First-principles data

formula	symmetry	system	functional	result
orthorhombic AsTaO4	Cmmm	on the lattice of SbTaO4	PBE	average nearest-neighbor distance 2.076 Å; average As-site bond length (6 nearest neighbors) 2.254 Å
trigonal Sc2YN3	P-3m1	on the lattice of Sc2InN3	PBE	average nearest-neighbor distance 2.283 Å; average Y-site bond length (6 nearest neighbors) 2.356 Å
W2Mo2Se3Te5	Pm	+1.5% biaxial strain in the (001) plane, other dimensions held	r²SCAN+D3(BJ)	average nearest-neighbor distance 2.657 Å; shortest bond length from Mo to its first coordination sphere 2.533 Å; distance from Mo to its farthest first-shell neighbor 2.901 Å
Rh5Ni3	Cmm2	on the lattice of Pt5Ni3	PBE	average nearest-neighbor distance 2.673 Å; average Rh-site bond length (12 nearest neighbors) 2.715 Å
In3GaO6	R3	+2.4% biaxial strain in the (0001) plane, other dimensions held	PBE	average nearest-neighbor distance 2.112 Å; shortest bond length from O to its first coordination sphere 2.029 Å; distance from O to its farthest first-shell neighbor 2.355 Å
Pb2InNbO6	P4/mmm	on the lattice of Pb2InVO6	LDA	average nearest-neighbor distance 2.087 Å; average Nb-site bond length (6 nearest neighbors) 1.949 Å
rhombohedral MgSnAs2	R3m	+3% uniaxial strain along [0001], other dimensions held	PBE	average nearest-neighbor distance 2.631 Å; shortest bond length from Sn to its first coordination sphere 2.591 Å; distance from Sn to its farthest first-shell neighbor 2.768 Å
antiperovskite Mn3GaC	Pm-3m	on the lattice of Mn3GaN	PBE	average nearest-neighbor distance 2.041 Å; average C-site bond length (6 nearest neighbors) 1.884 Å
rhombohedral PdNi	R-3m	+1.5% biaxial strain in the (0001) plane, other dimensions held	PBE	average nearest-neighbor distance 2.643 Å; shortest bond length from Pd to its first coordination sphere 2.643 Å; distance from Pd to its farthest first-shell neighbor 2.739 Å
monoclinic WMoO6	P2_1	+1.12% shear strain between [100] and [010]	PBEsol	average nearest-neighbor distance 1.786 Å; shortest bond length from O to its first coordination sphere 1.735 Å
monoclinic HfSn3S3Se5	Pm	-2.25% biaxial strain in the (001) plane, other dimensions held	PBE+D3(BJ)	average nearest-neighbor distance 2.602 Å; shortest bond length from Se to its first coordination sphere 2.664 Å; distance from Se to its farthest first-shell neighbor 2.730 Å
orthorhombic La2PdO4	Fmmm	on the lattice of La2NiO4	PBE	average nearest-neighbor distance 2.071 Å; average Pd-site bond length (4 nearest neighbors) 1.944 Å